Simulation summary

Q: What does LAK with a full core hole on r2SCAN geometries give for an O atom (neighbours Ga at 1.84 Å (which has 4 O), Zn at 1.85 Å (3 O), Zn at 1.90 Å (3 O); 2.82 Å from the defect) at an O vacancy (charge 0; the missing O was bonded to 1 In and 3 Zn; nearest metals Zn at 1.8 Å, In at 1.9 Å, Zn at 2.3 Å and Zn at 2.7 Å) in low-density a-InGaZnO4 (ρ = 5.24 g/cm³) (remark: such values missed their lab check; a learned potential made the glass)?
A: The O K-edge onset energy relative to that of the same atom in the defect-free cell is 0.19 eV and the O K-edge XAS centroid shift vs. the same atom in the defect-free structure is 0.02 eV.